Relaxed structures from a DFT study of CoH(PF3)4 adsorbed on Co/Si-terminated CoSi(100) precovered with 10.2 H per nm²

They can include metastable forms and reference structures, such as a clean host or a free molecule. Learned potentials proposed many of the starting structures, and made any amorphous part.

A slab (Co65F12H17P4Si64), relaxed in rev-vdW-DF2 with the first 64 atoms held:
162
Lattice="12.4992 0 0 0 12.4992 0 0 0 27.5" pbc="T T F"
Co 0 2.219 6
Co 6.25 2.219 6
Co 3.125 5.344 6
Co 9.374 5.344 6
Co 0 8.469 6
Co 6.25 8.469 6
Co 3.125 11.594 6
Co 9.374 11.594 6
Si 0.983 0 6.055
Si 7.232 0 6.055
Si 4.107 3.125 6.055
Si 10.357 3.125 6.055
Si 0.983 6.25 6.055
Si 7.232 6.25 6.055
Si 4.107 9.374 6.055
Si 10.357 9.374 6.055
Si 4.687 0.58 6.874
Si 10.937 0.58 6.874
Co 2.468 1.562 6.929
Co 8.718 1.562 6.929
Si 1.562 3.704 6.874
Si 7.812 3.704 6.874
Co 5.593 4.687 6.929
Co 11.842 4.687 6.929
Si 4.687 6.829 6.874
Si 10.937 6.829 6.874
Co 2.468 7.812 6.929
Co 8.718 7.812 6.929
Si 1.562 9.954 6.874
Si 7.812 9.954 6.874
Co 5.593 10.937 6.929
Co 11.842 10.937 6.929
Co 4.687 2.468 8.21
Co 10.937 2.468 8.21
Co 1.562 5.593 8.21
Co 7.812 5.593 8.21
Co 4.687 8.718 8.21
Co 10.937 8.718 8.21
Co 1.562 11.842 8.21
Co 7.812 11.842 8.21
Si 0.58 1.562 8.264
Si 6.829 1.562 8.264
Si 3.704 4.687 8.264
Si 9.954 4.687 8.264
Si 0.58 7.812 8.264
Si 6.829 7.812 8.264
Si 3.704 10.937 8.264
Si 9.954 10.937 8.264
Co 5.344 0 9.138
Co 11.594 0 9.138
Si 3.125 0.983 9.084
Si 9.374 0.983 9.084
Co 2.219 3.125 9.138
Co 8.469 3.125 9.138
Si 0 4.107 9.084
Si 6.25 4.107 9.084
Co 5.344 6.25 9.138
Co 11.594 6.25 9.138
Si 3.125 7.232 9.084
Si 9.374 7.232 9.084
Co 2.219 9.374 9.138
Co 8.469 9.374 9.138
Si 0 10.357 9.084
Si 6.25 10.357 9.084
Co 0.011 2.222 10.42
Co 6.26 2.221 10.419
Co 3.136 5.346 10.419
Co 9.386 5.346 10.419
Co 0.011 8.471 10.42
Co 6.26 8.47 10.419
Co 3.135 11.595 10.421
Co 9.385 11.595 10.42
Si 0.985 0.005 10.49
Si 7.235 0.005 10.489
Si 4.11 3.13 10.49
Si 10.36 3.13 10.49
Si 0.986 6.254 10.49
Si 7.235 6.254 10.49
Si 4.11 9.379 10.49
Si 10.36 9.38 10.489
Si 4.697 0.568 11.288
Si 10.946 0.568 11.289
Si 1.571 3.692 11.29
Si 7.821 3.692 11.29
Si 4.697 6.816 11.289
Si 10.946 6.817 11.289
Si 1.571 9.942 11.292
Si 7.821 9.941 11.29
Co 2.465 1.562 11.364
Co 8.715 1.562 11.363
Co 5.591 4.684 11.363
Co 11.84 4.685 11.364
Co 2.465 7.811 11.366
Co 8.715 7.811 11.364
Co 5.592 10.935 11.361
Co 11.84 10.936 11.364
Co 4.717 2.447 12.591
Co 10.968 2.448 12.591
Co 1.593 5.572 12.591
Co 7.843 5.572 12.59
Co 4.718 8.696 12.592
Co 10.966 8.698 12.59
Co 1.59 11.825 12.593
Co 7.842 11.822 12.591
Si 0.579 1.507 12.845
Si 6.828 1.507 12.839
Si 3.704 4.63 12.842
Si 9.953 4.63 12.841
Si 0.579 7.758 12.839
Si 6.829 7.757 12.842
Si 3.705 10.882 12.838
Si 9.953 10.879 12.843
Si 3.2 0.892 13.477
Si 9.448 0.892 13.477
Co 2.208 3.045 13.54
Co 8.457 3.045 13.538
Si 0.075 4.019 13.48
Si 6.325 4.017 13.479
Co 5.339 6.169 13.532
Co 11.579 6.171 13.535
Si 3.203 7.136 13.478
Si 9.449 7.141 13.478
Co 2.215 9.302 13.54
Co 8.457 9.293 13.54
Si 0.07 10.268 13.479
Si 6.324 10.266 13.479
Co 5.335 12.418 13.531
Co 11.577 12.421 13.535
H 2.418 8.167 14.648
H 2.447 1.959 14.67
H 8.697 1.955 14.668
H 5.567 5.085 14.668
H 11.83 5.089 14.67
H 8.702 8.206 14.671
H 5.571 11.342 14.667
H 11.816 11.343 14.668
H 5.45 0.692 14.791
H 11.655 0.688 14.8
H 2.311 3.816 14.803
H 8.568 3.825 14.795
H 11.646 6.945 14.796
H 5.483 6.954 14.78
H 2.429 10.134 14.756
H 8.56 10.068 14.801
H 2.369 9.837 16.583
F 12.043 9.378 16.746
F 5.185 9.516 16.747
F 1.141 12.447 16.766
F 3.502 0.038 16.893
F 0.787 7.374 16.991
F 4.087 7.442 17.09
P 0.644 8.773 17.709
P 4.136 8.879 17.744
P 2.298 11.886 17.683
Co 2.355 9.864 18.084
F 2.197 0.454 18.844
F 12.18 8.32 18.877
F 5.133 8.544 18.924
P 2.339 9.896 20.158
F 2.385 8.534 20.943
F 1.119 10.55 20.904
F 3.498 10.638 20.919

A slab (Co65F12H17P4Si64), relaxed in rev-vdW-DF2 with the first 64 atoms held:
162
Lattice="12.4992 0 0 0 12.4992 0 0 0 27.5" pbc="T T F"
Co 0 2.219 6
Co 6.25 2.219 6
Co 3.125 5.344 6
Co 9.374 5.344 6
Co 0 8.469 6
Co 6.25 8.469 6
Co 3.125 11.594 6
Co 9.374 11.594 6
Si 0.983 0 6.055
Si 7.232 0 6.055
Si 4.107 3.125 6.055
Si 10.357 3.125 6.055
Si 0.983 6.25 6.055
Si 7.232 6.25 6.055
Si 4.107 9.374 6.055
Si 10.357 9.374 6.055
Si 4.687 0.58 6.874
Si 10.937 0.58 6.874
Co 2.468 1.562 6.929
Co 8.718 1.562 6.929
Si 1.562 3.704 6.874
Si 7.812 3.704 6.874
Co 5.593 4.687 6.929
Co 11.842 4.687 6.929
Si 4.687 6.829 6.874
Si 10.937 6.829 6.874
Co 2.468 7.812 6.929
Co 8.718 7.812 6.929
Si 1.562 9.954 6.874
Si 7.812 9.954 6.874
Co 5.593 10.937 6.929
Co 11.842 10.937 6.929
Co 4.687 2.468 8.21
Co 10.937 2.468 8.21
Co 1.562 5.593 8.21
Co 7.812 5.593 8.21
Co 4.687 8.718 8.21
Co 10.937 8.718 8.21
Co 1.562 11.842 8.21
Co 7.812 11.842 8.21
Si 0.58 1.562 8.264
Si 6.829 1.562 8.264
Si 3.704 4.687 8.264
Si 9.954 4.687 8.264
Si 0.58 7.812 8.264
Si 6.829 7.812 8.264
Si 3.704 10.937 8.264
Si 9.954 10.937 8.264
Co 5.344 0 9.138
Co 11.594 0 9.138
Si 3.125 0.983 9.084
Si 9.374 0.983 9.084
Co 2.219 3.125 9.138
Co 8.469 3.125 9.138
Si 0 4.107 9.084
Si 6.25 4.107 9.084
Co 5.344 6.25 9.138
Co 11.594 6.25 9.138
Si 3.125 7.232 9.084
Si 9.374 7.232 9.084
Co 2.219 9.374 9.138
Co 8.469 9.374 9.138
Si 0 10.357 9.084
Si 6.25 10.357 9.084
Co 0.011 2.222 10.419
Co 6.26 2.221 10.419
Co 3.136 5.346 10.419
Co 9.386 5.346 10.419
Co 0.011 8.471 10.42
Co 6.26 8.47 10.419
Co 3.135 11.595 10.421
Co 9.385 11.595 10.42
Si 0.985 0.005 10.49
Si 7.235 0.005 10.489
Si 4.11 3.13 10.489
Si 10.36 3.13 10.49
Si 0.986 6.255 10.49
Si 7.235 6.254 10.49
Si 4.11 9.379 10.49
Si 10.36 9.38 10.489
Si 4.697 0.568 11.288
Si 10.946 0.568 11.289
Si 1.571 3.692 11.29
Si 7.821 3.692 11.29
Si 4.697 6.816 11.289
Si 10.946 6.817 11.289
Si 1.571 9.942 11.292
Si 7.821 9.941 11.29
Co 2.465 1.562 11.363
Co 8.715 1.562 11.363
Co 5.591 4.685 11.363
Co 11.84 4.686 11.364
Co 2.465 7.812 11.366
Co 8.715 7.811 11.364
Co 5.592 10.935 11.361
Co 11.84 10.936 11.363
Co 4.717 2.448 12.591
Co 10.968 2.448 12.591
Co 1.593 5.573 12.591
Co 7.843 5.572 12.59
Co 4.718 8.696 12.592
Co 10.966 8.698 12.59
Co 1.59 11.825 12.593
Co 7.842 11.822 12.591
Si 0.579 1.507 12.845
Si 6.828 1.507 12.839
Si 3.704 4.63 12.841
Si 9.953 4.63 12.841
Si 0.579 7.758 12.84
Si 6.828 7.757 12.842
Si 3.705 10.883 12.838
Si 9.952 10.879 12.843
Si 3.2 0.893 13.477
Si 9.448 0.893 13.476
Co 2.208 3.045 13.54
Co 8.457 3.045 13.538
Si 0.075 4.019 13.479
Si 6.325 4.017 13.479
Co 5.339 6.169 13.532
Co 11.579 6.171 13.535
Si 3.203 7.136 13.478
Si 9.449 7.141 13.478
Co 2.215 9.302 13.54
Co 8.457 9.293 13.54
Si 0.07 10.269 13.479
Si 6.323 10.266 13.478
Co 5.335 12.418 13.531
Co 11.576 12.421 13.534
H 2.418 8.168 14.647
H 2.447 1.96 14.669
H 8.697 1.955 14.668
H 5.568 5.085 14.668
H 11.829 5.089 14.669
H 8.699 8.206 14.671
H 5.57 11.343 14.667
H 11.817 11.344 14.667
H 5.447 0.69 14.792
H 11.65 0.689 14.799
H 2.311 3.816 14.803
H 8.568 3.825 14.795
H 11.648 6.944 14.796
H 5.485 6.955 14.779
H 2.427 10.133 14.757
H 8.561 10.068 14.801
H 2.343 9.874 16.573
F 12.022 9.396 16.735
F 5.167 9.571 16.748
F 1.098 12.483 16.768
F 3.461 0.078 16.874
F 0.78 7.401 16.98
F 4.075 7.492 17.075
P 0.626 8.799 17.697
P 4.116 8.925 17.737
P 2.264 11.923 17.674
Co 2.329 9.901 18.074
F 2.172 0.491 18.836
F 12.164 8.338 18.865
F 5.109 8.588 18.919
P 2.306 9.934 20.149
F 2.346 8.572 20.934
F 1.084 10.589 20.889
F 3.463 10.674 20.914

A slab (Co65F12H17P4Si64), relaxed in rev-vdW-DF2 with the first 64 atoms held:
162
Lattice="12.4992 0 0 0 12.4992 0 0 0 27.5" pbc="T T F"
Co 0 2.219 6
Co 6.25 2.219 6
Co 3.125 5.344 6
Co 9.374 5.344 6
Co 0 8.469 6
Co 6.25 8.469 6
Co 3.125 11.594 6
Co 9.374 11.594 6
Si 0.983 0 6.055
Si 7.232 0 6.055
Si 4.107 3.125 6.055
Si 10.357 3.125 6.055
Si 0.983 6.25 6.055
Si 7.232 6.25 6.055
Si 4.107 9.374 6.055
Si 10.357 9.374 6.055
Si 4.687 0.58 6.874
Si 10.937 0.58 6.874
Co 2.468 1.562 6.929
Co 8.718 1.562 6.929
Si 1.562 3.704 6.874
Si 7.812 3.704 6.874
Co 5.593 4.687 6.929
Co 11.842 4.687 6.929
Si 4.687 6.829 6.874
Si 10.937 6.829 6.874
Co 2.468 7.812 6.929
Co 8.718 7.812 6.929
Si 1.562 9.954 6.874
Si 7.812 9.954 6.874
Co 5.593 10.937 6.929
Co 11.842 10.937 6.929
Co 4.687 2.468 8.21
Co 10.937 2.468 8.21
Co 1.562 5.593 8.21
Co 7.812 5.593 8.21
Co 4.687 8.718 8.21
Co 10.937 8.718 8.21
Co 1.562 11.842 8.21
Co 7.812 11.842 8.21
Si 0.58 1.562 8.264
Si 6.829 1.562 8.264
Si 3.704 4.687 8.264
Si 9.954 4.687 8.264
Si 0.58 7.812 8.264
Si 6.829 7.812 8.264
Si 3.704 10.937 8.264
Si 9.954 10.937 8.264
Co 5.344 0 9.138
Co 11.594 0 9.138
Si 3.125 0.983 9.084
Si 9.374 0.983 9.084
Co 2.219 3.125 9.138
Co 8.469 3.125 9.138
Si 0 4.107 9.084
Si 6.25 4.107 9.084
Co 5.344 6.25 9.138
Co 11.594 6.25 9.138
Si 3.125 7.232 9.084
Si 9.374 7.232 9.084
Co 2.219 9.374 9.138
Co 8.469 9.374 9.138
Si 0 10.357 9.084
Si 6.25 10.357 9.084
Co 0.011 2.22 10.42
Co 6.261 2.221 10.42
Co 3.136 5.346 10.419
Co 9.385 5.346 10.42
Co 0.01 8.471 10.421
Co 6.26 8.471 10.42
Co 3.135 11.595 10.42
Co 9.385 11.596 10.42
Si 0.985 0.005 10.49
Si 7.235 0.005 10.49
Si 4.111 3.13 10.489
Si 10.36 3.129 10.489
Si 0.986 6.255 10.489
Si 7.235 6.255 10.489
Si 4.111 9.379 10.49
Si 10.36 9.38 10.49
Si 4.696 0.567 11.29
Si 10.946 0.567 11.291
Si 1.574 3.692 11.287
Si 7.821 3.692 11.289
Si 4.696 6.817 11.29
Si 10.946 6.818 11.29
Si 1.572 9.942 11.289
Si 7.821 9.942 11.289
Co 2.466 1.559 11.363
Co 8.716 1.561 11.364
Co 5.59 4.686 11.364
Co 11.839 4.686 11.362
Co 2.467 7.811 11.363
Co 8.715 7.811 11.363
Co 5.59 10.936 11.364
Co 11.84 10.937 11.365
Co 4.718 2.448 12.591
Co 10.967 2.448 12.591
Co 1.594 5.572 12.589
Co 7.84 5.573 12.589
Co 4.717 8.698 12.592
Co 10.964 8.7 12.592
Co 1.593 11.822 12.592
Co 7.843 11.823 12.591
Si 0.579 1.504 12.844
Si 6.828 1.506 12.841
Si 3.704 4.632 12.842
Si 9.953 4.633 12.837
Si 0.58 7.757 12.84
Si 6.828 7.755 12.842
Si 3.703 10.881 12.841
Si 9.953 10.882 12.843
Si 3.2 0.892 13.479
Si 9.45 0.894 13.482
Co 2.212 3.043 13.531
Co 8.456 3.047 13.536
Si 0.08 4.011 13.469
Si 6.325 4.017 13.479
Co 5.333 6.17 13.54
Co 11.586 6.179 13.533
Si 3.2 7.14 13.479
Si 9.444 7.141 13.476
Co 2.207 9.293 13.537
Co 8.456 9.295 13.535
Si 0.074 10.266 13.481
Si 6.324 10.268 13.478
Co 5.333 12.42 13.539
Co 11.582 12.42 13.541
H 11.818 5.053 14.646
H 2.447 1.965 14.668
H 8.699 1.962 14.669
H 5.575 5.082 14.671
H 11.776 7.038 14.73
H 2.454 8.212 14.667
H 8.688 8.211 14.664
H 5.572 11.331 14.668
H 11.822 11.331 14.672
H 5.444 0.699 14.796
H 11.69 0.698 14.8
H 2.308 3.817 14.79
H 8.543 3.825 14.795
H 5.438 6.946 14.8
H 2.298 10.061 14.802
H 8.562 10.061 14.801
H 11.535 5.572 16.608
F 1.866 5.887 16.64
F 0.117 2.885 16.736
F 8.775 5.994 16.798
F 10.265 2.891 17.019
F 0.767 7.955 17.002
F 9.943 8.024 17.154
P 11.542 3.502 17.718
P 0.854 6.527 17.671
P 9.851 6.584 17.795
Co 11.597 5.53 18.1
F 1.896 6.885 18.804
F 11.68 2.443 18.884
F 8.875 6.938 18.986
P 11.675 5.519 20.174
F 0.386 4.816 20.889
F 11.718 6.891 20.942
F 10.506 4.842 20.978

A slab (Co65F12H17P4Si64), relaxed in rev-vdW-DF2 with the first 64 atoms held:
162
Lattice="12.4992 0 0 0 12.4992 0 0 0 27.5" pbc="T T F"
Co 0 2.219 6
Co 6.25 2.219 6
Co 3.125 5.344 6
Co 9.374 5.344 6
Co 0 8.469 6
Co 6.25 8.469 6
Co 3.125 11.594 6
Co 9.374 11.594 6
Si 0.983 0 6.055
Si 7.232 0 6.055
Si 4.107 3.125 6.055
Si 10.357 3.125 6.055
Si 0.983 6.25 6.055
Si 7.232 6.25 6.055
Si 4.107 9.374 6.055
Si 10.357 9.374 6.055
Si 4.687 0.58 6.874
Si 10.937 0.58 6.874
Co 2.468 1.562 6.929
Co 8.718 1.562 6.929
Si 1.562 3.704 6.874
Si 7.812 3.704 6.874
Co 5.593 4.687 6.929
Co 11.842 4.687 6.929
Si 4.687 6.829 6.874
Si 10.937 6.829 6.874
Co 2.468 7.812 6.929
Co 8.718 7.812 6.929
Si 1.562 9.954 6.874
Si 7.812 9.954 6.874
Co 5.593 10.937 6.929
Co 11.842 10.937 6.929
Co 4.687 2.468 8.21
Co 10.937 2.468 8.21
Co 1.562 5.593 8.21
Co 7.812 5.593 8.21
Co 4.687 8.718 8.21
Co 10.937 8.718 8.21
Co 1.562 11.842 8.21
Co 7.812 11.842 8.21
Si 0.58 1.562 8.264
Si 6.829 1.562 8.264
Si 3.704 4.687 8.264
Si 9.954 4.687 8.264
Si 0.58 7.812 8.264
Si 6.829 7.812 8.264
Si 3.704 10.937 8.264
Si 9.954 10.937 8.264
Co 5.344 0 9.138
Co 11.594 0 9.138
Si 3.125 0.983 9.084
Si 9.374 0.983 9.084
Co 2.219 3.125 9.138
Co 8.469 3.125 9.138
Si 0 4.107 9.084
Si 6.25 4.107 9.084
Co 5.344 6.25 9.138
Co 11.594 6.25 9.138
Si 3.125 7.232 9.084
Si 9.374 7.232 9.084
Co 2.219 9.374 9.138
Co 8.469 9.374 9.138
Si 0 10.357 9.084
Si 6.25 10.357 9.084
Co 0.011 2.22 10.42
Co 6.26 2.221 10.419
Co 3.136 5.346 10.419
Co 9.384 5.346 10.419
Co 0.01 8.471 10.421
Co 6.26 8.471 10.42
Co 3.135 11.595 10.42
Co 9.385 11.596 10.42
Si 0.985 0.005 10.49
Si 7.235 0.005 10.49
Si 4.111 3.13 10.49
Si 10.36 3.129 10.489
Si 0.986 6.255 10.489
Si 7.234 6.255 10.489
Si 4.11 9.379 10.49
Si 10.36 9.38 10.49
Si 4.696 0.567 11.29
Si 10.946 0.567 11.291
Si 1.574 3.692 11.287
Si 7.821 3.692 11.289
Si 4.696 6.817 11.291
Si 10.945 6.818 11.29
Si 1.572 9.942 11.29
Si 7.821 9.942 11.289
Co 2.466 1.559 11.363
Co 8.716 1.56 11.364
Co 5.59 4.686 11.364
Co 11.839 4.686 11.362
Co 2.466 7.811 11.363
Co 8.714 7.811 11.363
Co 5.59 10.936 11.364
Co 11.84 10.936 11.365
Co 4.718 2.448 12.591
Co 10.967 2.448 12.591
Co 1.594 5.571 12.589
Co 7.84 5.573 12.589
Co 4.717 8.697 12.593
Co 10.964 8.7 12.592
Co 1.592 11.821 12.592
Co 7.842 11.823 12.591
Si 0.579 1.504 12.844
Si 6.828 1.506 12.841
Si 3.704 4.632 12.843
Si 9.952 4.632 12.837
Si 0.58 7.757 12.84
Si 6.827 7.755 12.842
Si 3.703 10.88 12.842
Si 9.952 10.882 12.843
Si 3.2 0.892 13.479
Si 9.45 0.894 13.482
Co 2.211 3.043 13.531
Co 8.456 3.046 13.535
Si 0.079 4.011 13.469
Si 6.325 4.017 13.479
Co 5.334 6.17 13.54
Co 11.585 6.178 13.532
Si 3.199 7.14 13.48
Si 9.444 7.141 13.476
Co 2.207 9.293 13.538
Co 8.456 9.295 13.535
Si 0.074 10.266 13.481
Si 6.324 10.268 13.478
Co 5.333 12.42 13.539
Co 11.582 12.42 13.54
H 11.821 5.056 14.647
H 2.447 1.964 14.668
H 8.697 1.961 14.667
H 5.576 5.082 14.671
H 11.772 7.036 14.73
H 2.45 8.21 14.669
H 8.689 8.212 14.663
H 5.572 11.331 14.669
H 11.821 11.332 14.672
H 5.443 0.699 14.796
H 11.691 0.698 14.798
H 2.304 3.816 14.791
H 8.539 3.822 14.794
H 5.441 6.945 14.8
H 2.298 10.061 14.803
H 8.562 10.06 14.801
H 11.438 5.512 16.597
F 1.77 5.848 16.643
F 0.044 2.841 16.703
F 8.678 5.919 16.776
F 10.196 2.803 17.017
F 0.661 7.909 17.019
F 9.829 7.954 17.161
P 11.47 3.436 17.701
P 0.75 6.475 17.675
P 9.744 6.506 17.784
Co 11.497 5.464 18.09
F 1.786 6.826 18.817
F 11.641 2.377 18.861
F 8.76 6.84 18.974
P 11.562 5.441 20.163
F 0.277 4.748 20.883
F 11.585 6.808 20.94
F 10.396 4.746 20.956
